crystal	symmetry	case	theory	result
NbRhAu	I4mm, #107	(110) facet, 9.5 Å film	r²SCAN	density of states within about 0.2 eV of the Fermi level 0.530 states/eV per atom
Co<sub>4</sub>Ni	Immm, #71	(010) facet, 5.2 Å film	r²SCAN	density of states within about 0.2 eV of the Fermi level 0.875 states/eV per atom; spin polarisation near the Fermi level -65.78 %; largest spin moment on one atom 2.014 μB